First-principles data

| Crystal | Space group | Theory | Gold electric field gradient (Vzz) [×10²¹ V/m²] | η of the EFG at Au | Au quadrupolar coupling constant CQ (absolute value) [MHz] | Highest NQR transition frequency for Au [MHz] |
|---|---|---|---|---|---|---|
| monoclinic La2AuGe3 | C2/m | DFT (r2SCAN) | 9.86 | 0.15 | 130 | 65.4 |